{"compound": "calcium- and tin-codoped wurtzite AlN, with 8.33% and 8.33% of cation sites occupied, respectively", "system": "unstressed, disorder represented by a single Al₄₀Ca₄Sn₄N₄₈ quasirandom cell", "method": "PBEsol", "remark": "the same calculation in r2SCAN+rVV10 missed its lab check", "optical dielectric constant normal to the c-axis": 4.98, "optical dielectric constant along the c-axis": 5.24}
{"compound": "wurtzite Al0.67Sc0.33N with Zn on 8.33% of the cation sites and Ti on 8.33% of the cation sites", "system": "stress-free, one quasi-random Al24Sc16Ti4Zn4N48 cell", "method": "r2SCAN", "remark": "the same calculation in r2SCAN+rVV10 missed its lab check", "optical dielectric constant normal to the c-axis": 5.46, "optical dielectric constant along the c-axis": 5.84}
{"compound": "w-AlN:(Ca,O) with Ca substituting 4.17% of cations and O substituting 4.17% of anions", "system": "unstressed, disorder represented by a single Al₄₆Ca₂N₄₆O₂ quasirandom cell", "method": "LDA", "remark": "the same calculation in r2SCAN+rVV10 missed its lab check", "optical dielectric constant normal to the c-axis": 4.47, "optical dielectric constant along the c-axis": 4.68}
{"compound": "wurtzite AlN", "system": "(0001) film at -3% biaxial strain", "method": "r²SCAN+rVV10", "remark": "this method missed its lab check", "optical dielectric constant normal to the c-axis": 4.12, "optical dielectric constant along the c-axis": 4.39}
{"compound": "beryllium- and titanium-codoped wurtzite AlN, with 16.7% and 16.7% of cation sites occupied, respectively", "system": "unstressed, disorder represented by a single Al₃₂Be₈Ti₈N₄₈ quasirandom cell", "method": "r²SCAN+rVV10", "remark": "this method missed its lab check", "optical dielectric constant normal to the c-axis": 5.08, "optical dielectric constant along the c-axis": 5.41}
{"compound": "wurtzite ZnO doped with Sn (4.17% of cation sites), charge-compensated by cation vacancies (4.17% of cation sites)", "system": "unstressed, disorder represented by a single Zn₄₄Sn₂O₄₈ quasirandom cell", "method": "HSE06", "remark": "the same calculation in r2SCAN+rVV10 missed its lab check", "optical dielectric constant normal to the c-axis": 3.70, "optical dielectric constant along the c-axis": 3.76}
{"compound": "magnesium- and zirconium-codoped wurtzite GaN, with 8.33% and 8.33% of cation sites occupied, respectively", "system": "film orientation (0001), 0% biaxial strain, Ga₄₀Mg₄Zr₄N₄₈ simulation cell, one quasi-random structure", "method": "LDA", "remark": "the same calculation in r2SCAN+rVV10 missed its lab check", "optical dielectric constant normal to the c-axis": 5.94, "optical dielectric constant along the c-axis": 6.15}
{"compound": "calcium- and titanium-codoped wurtzite GaN, with 8.33% and 8.33% of cation sites occupied, respectively", "system": "film orientation (0001), +2% biaxial strain, Ga₄₀Ca₄Ti₄N₄₈ simulation cell, one quasi-random structure", "method": "PBEsol", "remark": "the same calculation in r2SCAN+rVV10 missed its lab check", "optical dielectric constant normal to the c-axis": 6.46, "optical dielectric constant along the c-axis": 6.65}